Computed values

Within DFT-PBEsol, the (110) diamond-cubic germanium surface (#227) (12.1 Å slab, dangling bonds saturated with H) is found to have a centre-to-centre vertical distance between the film's highest and lowest atoms other than hydrogen of 9.961 Å and a minimum pair distance r_min (H atoms omitted) of 2.441 Å.
the (111) diamond cubic silicon surface (#227) (15.7 Å slab, dangling bonds saturated with H) was studied in DFT-r2SCAN, where its centre-to-centre vertical distance between the film's highest and lowest atoms other than hydrogen equals 13.29 Å and its minimum pair distance r_min (H atoms omitted) equals 2.347 Å.